First-principles data

Formula  Space group  Case  Theory  Result  measured
(11-20) TaVC2 surface  R-3m, rhombohedral  film thickness 4.6 Å  PBE  density of electronic states g(E) within roughly 0.2 eV on either side of the Fermi level 0.616 states/eV per atom  -
vanadium oxymonochloride  Pmmn, orthorhombic  -  LDA  density of electronic states g(E) within roughly 0.2 eV on either side of the Fermi level 0.942 states/eV per atom; spin polarization P close to the Fermi level 100 %; largest single-site spin moment (m_max) 2.105 μ_B  ordered moment = 1.48 μB (orthorhombic, for V, 4 K)
CrTi2Zr2N5  Immm, orthorhombic  -  PBEsol  density of electronic states g(E) within roughly 0.2 eV on either side of the Fermi level 0.392 states/eV per atom; spin polarization P close to the Fermi level 5.54 %; largest single-site spin moment (m_max) 2.237 μ_B  -
LaGeSi  I-4m2  (100) surface, 6.4 Å film  PBE  density of electronic states g(E) within roughly 0.2 eV on either side of the Fermi level 0.586 states/eV per atom  -
GaAuLi2  F-43m, cubic  -  r²SCAN+SOC  density of electronic states g(E) within roughly 0.2 eV on either side of the Fermi level 0.283 states/eV per atom; Fermi velocity averaged over the Fermi surface 10.48 10⁵ m/s  -
(010) beta-gold monoselenide surface  -  film thickness 5.6 Å  PBEsol  density of electronic states g(E) within roughly 0.2 eV on either side of the Fermi level 0.425 states/eV per atom  -
(111) AuCu3-type In3Sc surface  Pm-3m, cubic  film thickness 5.1 Å  PW91  density of electronic states g(E) within roughly 0.2 eV on either side of the Fermi level 0.967 states/eV per atom  -
iron dichloride  R-3m, rhombohedral  two-dimensional (2D) nanosheet, 3L  LDA  density of electronic states g(E) within roughly 0.2 eV on either side of the Fermi level 0.934 states/eV per atom; spin polarization P close to the Fermi level -100 %; largest single-site spin moment (m_max) 3.375 μ_B  -
B2 CoAl  Pm-3m  (110) surface, 9.9 Å film  LDA  density of electronic states g(E) within roughly 0.2 eV on either side of the Fermi level 0.557 states/eV per atom  -
(100) NiPdGe2 surface  Pmn2_1, orthorhombic  film thickness 7.0 Å  PBE  density of electronic states g(E) within roughly 0.2 eV on either side of the Fermi level 0.450 states/eV per atom  -
WMoN2  Imm2  -  PBEsol  density of electronic states g(E) within roughly 0.2 eV on either side of the Fermi level 0.517 states/eV per atom; Fermi velocity averaged over the Fermi surface 5.945 10⁵ m/s  -
GaCuCoAs  Pmn2_1, orthorhombic  -  r²SCAN  density of electronic states g(E) within roughly 0.2 eV on either side of the Fermi level 0.357 states/eV per atom  -
wolfram  -  slab model of the (110) surface, thickness ≈ 11 Å, Mo substituted for the outermost W  PBE  density of electronic states g(E) within roughly 0.2 eV on either side of the Fermi level 0.777 states/eV per atom  -
Pt2SSe2Te  P3m1, trigonal  -  PW91  density of electronic states g(E) within roughly 0.2 eV on either side of the Fermi level 0.316 states/eV per atom  -
(001) Ni3Fe2Mn surface  P2/m, monoclinic  film thickness 12.2 Å  LDA  density of electronic states g(E) within roughly 0.2 eV on either side of the Fermi level 1.199 states/eV per atom; spin polarization P close to the Fermi level -6.06 %; largest single-site spin moment (m_max) 2.803 μ_B  -
(10-10) MoVN2 surface  P-3m1, trigonal  film thickness 9.7 Å  LDA  density of electronic states g(E) within roughly 0.2 eV on either side of the Fermi level 0.516 states/eV per atom  -